DFT results

At the vdW-DF-cx level, Co1 Cu1(11-20) (space group P-6m2) (t_film = 5.0 Å) shows an average DOS within approximately ±0.2 eV of the Fermi level of 1.160 states/eV per atom, a spin polarisation near the Fermi level of -71.30 % and a largest on-site spin moment of 1.879 Bohr magnetons.
At the PET-MAD-S 1.6 (machine-learned potential) level, a two-dimensional structure of S4 Se3 Si2 Sn2 Te1 shows an E_form of -0.34 eV/atom.
According to LDA, the (010) face of BiSeCl (bismuth selenochloride) (space group Pnma) (t_film = 6.2 Å) has an E_vac − E_CBM of 4.59 eV.
According to GGA-PBE, In2AlGaO6 (space group R3) (remark: doubtful) has a hole eff. mass (directional harmonic avg.) of 1.666 mₑ.
At the PET-MAD-S 1.6 (machine-learned potential) level, CsAgF3 perovskite (space group I4/mcm) (remark: doubtful) shows an E_form of -2.10 eV/atom.
According to GGA-PBE, Ga1 In1 N5 Sc3 (space group Cm) has a hole eff. mass (directional harmonic avg.) of 0.466 mₑ and a maximum phonon frequency at Γ (simulation cell) of 552.7 cm^-1.
According to HSE06@PBE, the (001) surface of monoclinic HfO2 (space group P21/c) (10.6 Å film) has a calculated VBM–CBM gap of 6.09 eV. Measurements on bulk HfO2 (monoclinic, P21/c) find a band gap of 5.8 eV.
According to r2SCAN+rVV10, the point defect Nb_Sn in S4 Sn1 Ti1 (space group P2/m) (1 out of 4) (remark: doubtful: it includes the strain energy of another functional's geometry) has a substitution energy E_sub of -2.24 eV.